DFT results

| Crystal | System | Method | Remark | Result |
|---|---|---|---|---|
| hydroxylated α-cristobalite SiO2(101) (4.9 OH/nm², as single silanols) with 3.7 HF/nm² added | recoil ejection of HF from the surface, kick along the outward normal to the group HF as a whole, which has no covalent bonds to the surface and whose F lies 0.45 Å below the highest atom, 1.63 nm² cell at 0 K, one trajectory after a recoil of 1.359 eV, the departing fragment being the kicked atoms with any ligands that hung on them, less any that have broken away | r²SCAN molecular dynamics | may be off, as the trajectory didn't conserve energy well | m_sph of the departing fragment at t = 130.3 fs 0.00 μB; m_sph of the departing fragment at t = 164.8 fs 0.00 μB; m_sph of the departing fragment at t = 205.3 fs 0.00 μB; m_sph of the departing fragment at t = 328.3 fs 0.00 μB |
| a-Si2N2O (NH2: 1.7 nm⁻², OH: 3.4 nm⁻², NH: 3.4 nm⁻²) | recoil ejection of Si(OH) from the surface, 21.47 eV recoil of Si(OH) as a whole along the outward surface normal, 1 Si-O and 2 Si-N bonds to the surface, Si 2.26 Å below the highest atom, 1.18 nm² cell, 0 K, single trajectory, departing fragment = kicked atoms plus any ligands still attached, minus any atoms that broke away | r²SCAN molecular dynamics | a learned potential made the glass | m_sph of the departing fragment at t = 5.66 fs 0.00 μB; m_sph of the departing fragment at t = 11.49 fs 0.00 μB; m_sph of the departing fragment at t = 18.41 fs 0.00 μB; m_sph of the departing fragment at t = 27.08 fs 0.41 μB; m_sph of the departing fragment at t = 37.86 fs 0.44 μB; m_sph of the departing fragment at t = 51.86 fs 0.44 μB |
| non-crystalline HfO2 carrying OH at 6.7 nm⁻² | recoil ejection of Hf(OH) from the surface, 21.96 eV recoil of Hf(OH) as a whole along the outward surface normal, 5 Hf-O bonds to the surface, Hf 3.64 Å below the highest atom, 1.19 nm² cell, 0 K, single trajectory, departing fragment = kicked atoms plus any ligands still attached, minus any atoms that broke away | r²SCAN molecular dynamics | may be off, as the trajectory didn't conserve energy well; a learned potential made the glass | m_sph of the departing fragment at t = 11.8 fs 0.00 μB; m_sph of the departing fragment at t = 23.8 fs 0.00 μB; m_sph of the departing fragment at t = 35.8 fs 0.00 μB; m_sph of the departing fragment at t = 50.8 fs 0.00 μB; m_sph of the departing fragment at t = 65.8 fs 0.00 μB; m_sph of the departing fragment at t = 83.31 fs 0.00 μB |
| a-InGaZnO4 with each replaced O exchanged for 2 F, 3.4 per nm², starting from the bare surface | recoil ejection of GaF from the surface, kick along the outward normal to the group GaF as a whole with ligands that it shared with its neighbours, which has 2 Ga-O, 2 Ga-F and 1 F-Zn bonds to the surface and whose Ga lies 1.52 Å below the highest atom, 1.16 nm² cell at 0 K, one trajectory after a recoil of 14.89 eV, the departing fragment being the kicked atoms with any ligands that hung on them, less any that have broken away | r²SCAN molecular dynamics | a learned potential made the glass | m_sph of the departing fragment at t = 130.69 fs 0.00 μB |
| fluorinated In2O3(111) (bixbyite) with 3.4 μ-F per nm² | recoil ejection of InF from the surface, collective outward surface-normal recoil of 12.94 eV on InF with its co-shared ligands, 3 In-O, 2 In-F and 2 F-In substrate bonds, In 1.50 Å below the highest atom, 1.78 nm² cell, 0 K, one trajectory, ejecta = kicked atoms and ligands that came along, less those that separated | r²SCAN molecular dynamics | - | m_sph of the departing fragment at t = 13.62 fs 0.00 μB; m_sph of the departing fragment at t = 25.08 fs 0.00 μB; m_sph of the departing fragment at t = 40.47 fs 0.00 μB; m_sph of the departing fragment at t = 57.73 fs 0.00 μB; m_sph of the departing fragment at t = 80.47 fs 0.00 μB; m_sph of the departing fragment at t = 107.47 fs 0.00 μB |